BaSrS2O6 [R-3] | DFT (LDA) | formation energy -2.6 eV/atom
Sr3CaPb2Sn2O12 [P1] | DFT-r2SCAN | formation energy -2.2 eV/atom
Ti3FeIrGa3 [P-6] | AM05 (remark: doubtful: it includes the strain energy of another functional's geometry) | formation energy -0.6 eV/atom
Cd2Zn2SeS3 [C2] | r2SCAN+D3(BJ) (remark: doubtful: it includes the strain energy of another functional's geometry) | formation energy -0.9 eV/atom